crystal & symmetry & case & functional & result \\
\hline
B1 calcium telluride & - & +2% uniaxial strain parallel to [001] & WC & energy difference ΔE with respect to the unstrained lattice 3.206 meV atom⁻¹; uniaxial normal stress (compression negative) 1.591 GPa \\
lime (CaO) & - & biaxially strained by +3% in the (001) plane & PET-MAD-S 1.6 (machine-learned potential) & energy difference ΔE with respect to the unstrained lattice 16.73 meV atom⁻¹; average in-plane stress (tensile positive) 6.002 GPa \\
vacancy-ordered double perovskite cesium hexaiodostannate & - & biaxially strained by -3% in the (001) plane & WC & energy difference ΔE with respect to the unstrained lattice 5.959 meV atom⁻¹; average in-plane stress (tensile positive) -0.924 GPa \\
trigonal Rb2SnF6 (rubidium hexafluorostannate) & P-3 & +1.8% shear, axes [0001] and [1-100] & LDA & energy difference ΔE with respect to the unstrained lattice 0.344 meV atom⁻¹; shear stress 0.403 GPa \\
tetragonal Zr2GeSiO8 & I-4 & +2.4% strain along the [110] axis, no transverse cell relaxation & MACE-MPA-0+D3(BJ) (machine-learned potential) & energy difference ΔE with respect to the unstrained lattice 6.872 meV atom⁻¹; uniaxial normal stress (compression negative) 8.649 GPa \\
rhombohedral Al3Sc4N7 & R-3m & biaxially strained by -2% in the (0001) plane & MACE-MPA-0+D3(BJ) (machine-learned potential) & energy difference ΔE with respect to the unstrained lattice 14.13 meV atom⁻¹; average in-plane stress (tensile positive) -11.74 GPa \\
TaIrS4 & Pmn21 & +1.6% biaxial strain in the (001) plane, other dimensions held & PBE+D3(BJ) & energy difference ΔE with respect to the unstrained lattice 6.461 meV atom⁻¹; average in-plane stress (tensile positive) 3.480 GPa \\
rhombohedral AgCuBr2 & R3m & -1% uniaxial strain parallel to [0001] & PET-OMat-S (machine-learned potential) & energy difference ΔE with respect to the unstrained lattice 0.274 meV atom⁻¹; uniaxial normal stress (compression negative) -0.335 GPa \\
monoclinic InSc4YN6 & Cm & biaxially strained by +2% in the (100) plane & PET-OMAD-S (machine-learned potential) & energy difference ΔE with respect to the unstrained lattice 10.17 meV atom⁻¹; average in-plane stress (tensile positive) 6.556 GPa \\
C15 V2Zr & Fd-3m & -3.6% equibiaxial strain in (001), other strain components zero & PET-OMAD-S (machine-learned potential) & energy difference ΔE with respect to the unstrained lattice 36.46 meV atom⁻¹; average in-plane stress (tensile positive) -11.11 GPa \\
W2MoSi6 & C222 & -1.5% uniaxial strain along [001] & MACE-MPA-0 (machine-learned potential) & energy difference ΔE with respect to the unstrained lattice 3.921 meV atom⁻¹; uniaxial normal stress (compression negative) -6.327 GPa \\
monoclinic AlSc5N6 & C2/m & biaxially strained by +2% in the (001) plane & SevenNet-l3i5 (machine-learned potential) & energy difference ΔE with respect to the unstrained lattice 11.96 meV atom⁻¹; average in-plane stress (tensile positive) 8.416 GPa \\
hexagonal AlLiPI & P63mc & biaxially strained by -1% in the (0001) plane & PET-MAD-S 1.6 (machine-learned potential) & energy difference ΔE with respect to the unstrained lattice 0.959 meV atom⁻¹; average in-plane stress (tensile positive) -0.554 GPa \\
cubic indium(III) arsenide & F-43m & +3.6% shear, axes [001] and [110] & LDA & energy difference ΔE with respect to the unstrained lattice 4.002 meV atom⁻¹; shear stress 1.327 GPa \\
orthorhombic Nb2O5 (niobium(V) oxide) & Cmmm & +2.4% strain along the [100] axis, no transverse cell relaxation & WC & energy difference ΔE with respect to the unstrained lattice 8.343 meV atom⁻¹; uniaxial normal stress (compression negative) 7.853 GPa \\
cubic perovskite NbSrO3 & Pm-3m & biaxially strained by +1% in the (001) plane & PET-MAD-S 1.6 (machine-learned potential) & energy difference ΔE with respect to the unstrained lattice 3.213 meV atom⁻¹; average in-plane stress (tensile positive) 3.830 GPa \\